V substituting for Mn in MnAl (Pm-3m) (1 in 16) was studied in DFT (r2SCAN), where its unit-cell edge length a equals 3.038 Å, its mean distance between the dopant and its 8 nearest neighbours equals 2.630 Å and its change in cell volume per atom equals 0.666 %. When U2BiN2 (I4/mmm) is measured, a = 3.929, c = 12.548 Å ((Na,Bi)2O2Cl type). U₂BiN₂ (uranium bismuth nitride) (I4/mmm) was studied in DFT (PBEsol), where its unit-cell edge length a equals 3.853 Å, its unit cell dimension c equals 12.32 Å, its ρ equals 12.95 g/cm3, its mean nearest-neighbour (NN) spacing equals 2.456 Å and its shortest interatomic distance equals 2.231 Å. Within hybrid DFT (HSE06), Cs2TlAs (P21/m) is found to have a unit-cell edge length a of 8.430 Å, a lattice parameter b of 5.031 Å, a unit cell dimension c of 8.562 Å, a ρ of 5.322 g/cm3, a mean nearest-neighbour (NN) spacing of 3.298 Å and a lattice angle β of the conventional cell of 110.5 degrees. Within DFT (r2SCAN), Hf8CN4 (R-3m) is found to have a unit-cell edge length a of 6.413 Å and a unit cell dimension c of 15.79 Å. Lithium substituting for tin (LiSn) in chalcopyrite CdSnAs₂ (1 in 8) was studied in DFT (r2SCAN), where its unit-cell edge length a equals 6.102 Å, its unit cell dimension c equals 12.02 Å, its mean distance between the dopant and its 4 nearest neighbours equals 2.515 Å and its change in cell volume per atom equals -1.483 %. Within DFT (PBEsol), zinc substituting for cobalt (ZnCo) in Mn₂Fe₃Co intermetallic (P3m1) (1 in 6) is found to have a unit-cell edge length a of 3.948 Å, a unit cell dimension c of 4.837 Å, a mean distance between the dopant and its 8 nearest neighbours of 2.461 Å and a change in cell volume per atom of 0.691 %. Cs₂SbOF₅ (I4mm) was studied in hybrid DFT (HSE06), where its unit-cell edge length a equals 6.415 Å, its unit cell dimension c equals 10.03 Å, its ρ equals 4.013 g/cm3, its mean nearest-neighbour (NN) spacing equals 2.213 Å and its shortest interatomic distance equals 1.830 Å. Titanium substituting for scandium (TiSc) in ScCu₂InO₄ (scandium copper indium oxide) (C2/m) (1 in 4) was studied in DFT (r2SCAN), where its unit-cell edge length a equals 11.61 Å, its lattice parameter b equals 3.243 Å, its unit cell dimension c equals 11.29 Å, its mean distance between the dopant and its 6 nearest neighbours equals 2.072 Å and its change in cell volume per atom equals -0.810 %. Calcium substituting for sodium (CaNa) in Cs₂NaCoF₆ (cesium sodium cobalt fluoride) (R-3m) (1 in 4) was studied in DFT (r2SCAN), where its unit-cell edge length a equals 6.264 Å, its unit cell dimension c equals 30.27 Å, its mean distance between the dopant and its 6 nearest neighbours equals 2.248 Å and its change in cell volume per atom equals 1.061 %. As substituting for Te (site 3 of 3) in Cu2SiTe3 (Cc) (1 in 18) was studied in DFT (r2SCAN), where its unit-cell edge length a equals 7.204 Å, its lattice parameter b equals 12.53 Å, its unit cell dimension c equals 7.214 Å, its mean distance between the dopant and its 4 nearest neighbours equals 2.340 Å and its change in cell volume per atom equals -1.481 %. Within DFT (r2SCAN), La₂PdAs₂ (lanthanum palladium arsenide) (P6₃/mmc) is found to have a unit-cell edge length a of 4.401 Å and a unit cell dimension c of 15.15 Å. Within DFT (PBEsol), N substituting for O (5-fold site) in Na2UO4 (Pbam) (3.12% N) is found to have a unit-cell edge length a of 5.695 Å, a lattice parameter b of 9.743 Å, a unit cell dimension c of 3.496 Å, an average distance from the dopant site to its nearest neighbor of 1.867 Å and a change in cell volume per atom of 0.072 %. Within DFT (PBEsol), Mn substituting for Al in B2 CoAl (Pm-3m) (6.25% Mn) is found to have a unit-cell edge length a of 2.823 Å, a mean distance between the dopant and its 8 nearest neighbours of 2.443 Å and a change in cell volume per atom of -0.011 %. Within DFT (r2SCAN), Mn substituting for Ge (site 1 of 2) in GeS2 (Fdd2) (1 in 12) is found to have a unit-cell edge length a of 11.78 Å, a lattice parameter b of 22.84 Å, a unit cell dimension c of 7.064 Å, a mean distance between the dopant and its 4 nearest neighbours of 2.194 Å and a change in cell volume per atom of -5.615 %. PbO (P212121) was studied in DFT (r2SCAN), where its unit-cell edge length a equals 5.276 Å, its lattice parameter b equals 5.540 Å and its unit cell dimension c equals 10.84 Å. Within DFT (r2SCAN), sulfur substituting for oxygen (SO) (next to 2 Cu) in Ba₂CuO₃ (barium copper oxide) (Immm) (1 in 15) is found to have a unit-cell edge length a of 3.866 Å, a lattice parameter b of 4.188 Å, a unit cell dimension c of 13.15 Å, a mean distance between the dopant and its 2 nearest neighbours of 2.269 Å and a change in cell volume per atom of 4.214 %.